1. Sc4Ni3Si (space group Pmm2): DFT (r2SCAN) K0 100 GPa
2. Ti4Ga2AlGe5 (space group I-4m2): DFT (r2SCAN) magnetic moment 0.00 Bohr magnetons per atom
3. ScFe4Al8 (space group I4/mmm): DFT (r2SCAN) magnetic moment 0.51 Bohr magnetons per atom
4. Fe6Ga (space group R-3m), species: O2: DFT (r2SCAN) −ΔE_rxn for O2 uptake 6.24 eV per molecule, first-step O2 uptake by mass 5.9 %
5. Mg2Pb (space group Pnma), (210) surface: the study of adsorption in BEEF-vdW (on RPBE's structures) BEEF-vdW ensemble uncertainty in the H adsorption energy 0.20 eV, Bayesian error estimate for the CO adsorption energy (BEEF-vdW) 0.13 eV, standard deviation of E_ads(H) − E_ads(CO) over the BEEF-vdW ensemble 0.15 eV
6. CaO: r²SCAN+U+rVV10 magnetic moment 0.00 Bohr magnetons per atom
7. SbAs2TeSe2 (space group P-3m1), (0001) slab: r²SCAN+D4 electron work function 4.41 eV
8. PtHf23N12 (space group Pmm2): DFT (r2SCAN) heat of formation -1.27 eV per atom